amorphous In-Ga-Zn-O (In:Ga:Zn = 2:1:1), O atom (neighbours Ga at 1.93 Å (which has 5 O), Zn at 1.98 Å (4 O), In at 2.25 Å (5 O), In at 2.37 Å (5 O); 2.55 Å from the defect) at an O vacancy (charge 0; the missing O was bonded to 1 In, 1 Ga and 1 Zn; nearest metals Ga at 1.4 Å, In at 1.8 Å, Zn at 2.0 Å, In at 3.6 Å and In at 3.8 Å) by r²SCAN with a full core hole (remark: such values missed their lab check; a learned potential made the glass) → O K-edge NEXAFS onset shift referenced to the same atom without the defect -0.17 eV, centre-of-gravity shift of the O K-edge absorption spectrum with respect to the same atom in the defect-free cell -0.02 eV
amorphous In-Zn oxide (In:Zn = 2:1), O atom (neighbours In at 2.05 Å (which has 5 O), In at 2.13 Å (4 O), In at 2.19 Å (5 O); 3.24 Å from the defect) at an O vacancy (charge 0; the missing O was bonded to 3 In and 1 Zn; nearest metals In at 2.0 Å, In at 2.1 Å, In at 2.5 Å, Zn at 2.8 Å and In at 3.0 Å) by LAK with a full core hole on r²SCAN geometries (remark: such values missed their lab check; a learned potential made the glass; it may ionize in a larger cell) → O K-edge NEXAFS onset shift referenced to the same atom without the defect -0.94 eV, centre-of-gravity shift of the O K-edge absorption spectrum with respect to the same atom in the defect-free cell 0.11 eV